First-principles data

| Formula | Space group | System | Theory | Remark | Result |
|---|---|---|---|---|---|
| corundum (Al<sub>2</sub>O<sub>3</sub>) | - | Ga–N complex (Ga<sub>Al</sub>–N<sub>O</sub>), charge +2, spin 1/2, about C1 symmetry, nucleus: O with 4 Al at 1.84 to 2.01 Å, 2.41 Å from the atom with the most spin | hybrid DFT (HSE06) | - | ¹⁷O hyperfine coupling (A<sub>xx</sub> + A<sub>yy</sub> + A<sub>zz</sub>)/3 -14.4 MHz; anisotropic part b of the ¹⁷O hyperfine interaction (A∥ = a<sub>iso</sub> + 2b) -13.7 MHz; C<sub>Q</sub>(¹⁷O) 2.30 MHz; electric field gradient asymmetry parameter 0.11; spin-up minus spin-down electron count in the atom's Voronoi cell 0.075 electrons; site-projected net spin of s character (PAW sphere) 0.002 electrons |
| monoclinic HfO<sub>2</sub> | P2<sub>1</sub>/c, no. 14 | In–H complex (In<sub>Hf</sub>–H<sub>i</sub>), charge +1, spin 1/2, about C1 symmetry, nucleus: O with 3 Hf at 2.17 to 2.27 Å and 1 In at 2.19 Å, 2.61 Å from the atom with the most spin | PBEsol on HSE06 geometries | - | ¹⁷O hyperfine coupling (A<sub>xx</sub> + A<sub>yy</sub> + A<sub>zz</sub>)/3 -0.78 MHz; anisotropic part b of the ¹⁷O hyperfine interaction (A∥ = a<sub>iso</sub> + 2b) -4.67 MHz; C<sub>Q</sub>(¹⁷O) -1.37 MHz; spin-up minus spin-down electron count in the atom's Voronoi cell 0.028 electrons |
| monoclinic ZrO<sub>2</sub> | P2<sub>1</sub>/c, no. 14 | Mg–Ti complex (Mg<sub>Zr</sub>–Ti<sub>Zr</sub>), charge -1, spin 1/2, about C1 symmetry, nucleus: O with 3 Zr at 2.03 to 2.18 Å, 2.93 Å from the atom with the most spin | hybrid DFT (HSE06) | this charge is never the stable one | ¹⁷O hyperfine coupling (A<sub>xx</sub> + A<sub>yy</sub> + A<sub>zz</sub>)/3 -3.61 MHz; anisotropic part b of the ¹⁷O hyperfine interaction (A∥ = a<sub>iso</sub> + 2b) -4.05 MHz; C<sub>Q</sub>(¹⁷O) -0.89 MHz; electric field gradient asymmetry parameter 0.53; spin-up minus spin-down electron count in the atom's Voronoi cell 0.022 electrons; site-projected net spin of s character (PAW sphere) 0.001 electrons |